Simulation summary

Rb$_2$LaBiTeS$_3$ (Pm) | HSE06 | enthalpy of mixing ΔH$_{mix}$ from the P2/m end members Rb$_2$LaBiTe$_4$ and Rb$_2$LaBiS$_4$ 10.84 meV per atom